Computed values

With hybrid DFT (HSE06), we obtain for a silicon self-interstitial (Si_i) in Si (charge +1, spin 1/2, about C3v symmetry, nucleus: Si with 5 Si at 2.35 to 2.52 Å, 2.52 Å from the atom with the most spin, mean of 3 alike) (remark: this charge is never the stable one; the isotropic part lacks core polarization) an isotropic ²⁹Si hyperfine coupling a of -3.35 MHz and an axial ²⁹Si hyperfine coupling b (A∥ = a + 2b) of -0.65 MHz.